Simulation summary

Q: What does PBEsol ΔSCF on r²SCAN+rVV10 geometries give for an N atom (in C12H30MoN4; bonded to C and Mo, and to W of the surface; one of 2 alike) of reacted Mo(NtBu)2(NMe2)2 (split into C10H24MoN3 (on W) and C2H6N (on W)) on bare W(110) (coverage 0.67 per nm²) (remark: its lab check passed, but had no case like this; other products may be lower)?
A: The core-level N 1s binding energy (from the Fermi level, calibrated to one measured line) is 397.17 eV.